Calculated properties

Task: estimate the DFT-r2SCAN result for monoclinic BaMg$_3$Ga$_2$ (space group C2/m).
Answer: heat of formation -0.32 eV/atom